DFT results

We ran r2SCAN+rVV10 shifted to the HSE06 gap on Cs5AlH8 (I-4) and found that its refractive index at 589 nm (across c) is 1.71 and its refractive index at 589 nm (along c) is 1.66. When BaZn3(BO3)2F2 (P-3) is calculated with r2SCAN shifted to the HSE06 gap, the refractive index at 589 nm (across c) is 1.74 and the refractive index at 589 nm (along c) is 1.68. When MgTeO4 (P2/c) is calculated with r2SCAN shifted to the HSE06 gap, the refractive index at 589 nm (at 17° from a) is 1.87, the refractive index at 589 nm (along b) is 1.92 and the refractive index at 589 nm (at 20° from c) is 1.95. When AlSe2 (C2/m) is calculated with r2SCAN+rVV10 shifted to the HSE06 gap, the refractive index at 589 nm (at 29° from a) is 2.67, the refractive index at 589 nm (along b) is 2.68 and the refractive index at 589 nm (at 40° from c) is 3.26. When C20H22B2N2O14 (P-1) is calculated with r2SCAN+rVV10 shifted to the HSE06 gap, the refractive index at 589 nm (at 28° from a) is 1.51, the refractive index at 589 nm (at 11° from b) is 1.93 and the refractive index at 589 nm (at 26° from c) is 1.93. When Li2GeAt4 (C2/m) is calculated with r2SCAN shifted to the HSE06 gap + spin-orbit coupling, the refractive index at 589 nm (at 24° from a) is 3.45, the refractive index at 589 nm (at 52° from c) is 3.56 and the refractive index at 589 nm (along b) is 3.87. We ran r2SCAN+rVV10 shifted to the HSE06 gap on C14H7NaO8 (P-1) and found that its refractive index at 589 nm (at 34° from a) is 1.60, its refractive index at 589 nm (at 42° from c) is 2.11 and its refractive index at 589 nm (at 46° from b) is 2.35. When CuAs2F8 (C2/m) is calculated with r2SCAN+rVV10 shifted to the HSE06 gap, the refractive index at 589 nm (at 42° from c) is 1.51, the refractive index at 589 nm (along b) is 1.51 and the refractive index at 589 nm (at 30° from a) is 1.66. We ran r2SCAN+rVV10 shifted to the HSE06 gap on CCl3F (Pbca) and found that its refractive index at 589 nm (along a) is 1.70, its refractive index at 589 nm (along b) is 1.66 and its refractive index at 589 nm (along c) is 1.61. We ran r2SCAN shifted to the HSE06 gap on Ba4La2Cu6O13 (Fmmm) and found that its refractive index at 589 nm (along a) is 2.62, its refractive index at 589 nm (along b) is 3.29 and its refractive index at 589 nm (along c) is 2.31. When CoMnGaO4 (P4_122) is calculated with r2SCAN+U shifted to the HSE06 gap, the refractive index at 589 nm (across c) is 2.28 and the refractive index at 589 nm (along c) is 2.03. When Tl3Bi2NpSe6 (C2/m) is calculated with r2SCAN+rVV10 shifted to the HSE06 gap, the refractive index at 589 nm (at 5° from b) is 4.08, the refractive index at 589 nm (at 51° from c) is 4.11 and the refractive index at 589 nm (at 33° from a) is 4.26. We ran r2SCAN+rVV10 shifted to the HSE06 gap on Tl2Np2HfS6 (C2/m) and found that its refractive index at 589 nm (perpendicular to the ab plane) is 2.73, its refractive index at 589 nm (at 28° from b) is 3.85 and its refractive index at 589 nm (at 28° from a) is 4.18. When CsHgRhCl6 (P312) is calculated with r2SCAN+rVV10 shifted to the HSE06 gap, the refractive index at 589 nm (across c) is 1.92 and the refractive index at 589 nm (along c) is 1.85. We ran r2SCAN+rVV10 shifted to the HSE06 gap on Sr2CuO2IBr (I4mm) and found that its refractive index at 589 nm (across c) is 2.47 and its refractive index at 589 nm (along c) is 1.99. When Sr4MnRuO8 (Cmmm) is calculated with r2SCAN+U shifted to the HSE06 gap, the refractive index at 589 nm (along a) is 2.45, the refractive index at 589 nm (along b) is 2.30 and the refractive index at 589 nm (along c) is 2.44. We ran r2SCAN+U+rVV10 shifted to the HSE06 gap on Na3Tl3MnCl8 (R-3m) and found that its refractive index at 589 nm (across c) is 1.84 and its refractive index at 589 nm (along c) is 1.92. When KBr2F (P4/mmm) is calculated with r2SCAN+rVV10 shifted to the HSE06 gap, the refractive index at 589 nm (across c) is 1.57 and the refractive index at 589 nm (along c) is 2.55. When CsBaCr3F12 (C2/c) is calculated with r2SCAN+U shifted to the HSE06 gap, the refractive index at 589 nm (at 18° from a) is 1.52, the refractive index at 589 nm (at 18° from b) is 1.52 and the refractive index at 589 nm (perpendicular to the ab plane) is 1.56. We ran r2SCAN+rVV10 shifted to the HSE06 gap on K2ReBr6 (C2/m) and found that its refractive index at 589 nm (along c) is 2.08, its refractive index at 589 nm (along b) is 2.08 and its refractive index at 589 nm (perpendicular to the bc plane) is 2.10. When Li4PmDy3Se8 (R-3m) is calculated with r2SCAN shifted to the HSE06 gap, the refractive index at 589 nm (across c) is 2.72 and the refractive index at 589 nm (along c) is 2.57. When Ba3Ta2S8 (P2/m) is calculated with r2SCAN+rVV10 shifted to the HSE06 gap, the refractive index at 589 nm (along b) is 3.30, the refractive index at 589 nm (at 21° from c) is 3.31 and the refractive index at 589 nm (at 40° from a) is 3.40. When AgCuZnSiTe4 (I-4) is calculated with r2SCAN+rVV10 shifted to the HSE06 gap, the refractive index at 589 nm (across c) is 3.14 and the refractive index at 589 nm (along c) is 3.75. When C12H11BrO2 (P2_1) is calculated with r2SCAN+rVV10 shifted to the HSE06 gap, the refractive index at 589 nm (at 38° from c) is 1.72, the refractive index at 589 nm (along b) is 1.76 and the refractive index at 589 nm (at 39° from a) is 1.90.